Simulation summary

compound	system	theory	remark	mean linear lattice strain if the cell were freed [%]	linear lattice strain per dopant density [Å³]	calculated change in the band gap from the dopants' lattice strain alone [eV]
AlSb (F-43m) at a substitutional Si doping level of 2.7×10²⁰ cm⁻³ (Al-site dopant fraction x = 1.56%)	periodic array of neutral dopants, at the undoped r2SCAN+rVV10 lattice	r2SCAN meta-GGA	not checked against measurements	-0.010	-0.37	0.000